{"formula": "rutile GeO2", "case": "vanadium atom occupying a germanium lattice site, charge 0, spin 1/2, about D2h symmetry, nucleus: Ge with 6 O at 1.88 to 1.91 Å, 3.43 Å from the atom with the most spin, mean of 4 alike", "xc": "PBEsol on HSE06 geometries", "quadrupole coupling eQVzz/h of ⁷³Ge [MHz]": 14.8, "net spin on the atom (in its Voronoi cell) [electrons]": 0.004}
{"formula": "wurtzite GaN", "sg": "P63mc", "case": "Cd on Ga's site next to Ge on Ga's site, charge +1, spin 1/2, about C1 symmetry, nucleus: Ge with 4 N at 1.83 to 1.89 Å, part of the defect, 3.92 Å from the atom with the most spin", "xc": "HSE06 hybrid DFT", "quadrupole coupling eQVzz/h of ⁷³Ge [MHz]": 14.4, "field-gradient asymmetry η": 0.79, "net spin on the atom (in its Voronoi cell) [electrons]": -0.001, "net p spin on the atom (in its PAW sphere) [electrons]": -0.001}
{"formula": "AlN", "case": "O_N–Ge_Al, charge +1, spin 1/2, about Cs symmetry, nucleus: Ge with 3 N at 1.89 to 1.90 Å, part of the defect and with the most spin", "xc": "r²SCAN on HSE06 geometries", "remark": "this charge is never the stable one", "quadrupole coupling eQVzz/h of ⁷³Ge [MHz]": -7.05, "net spin on the atom (in its Voronoi cell) [electrons]": 0.432}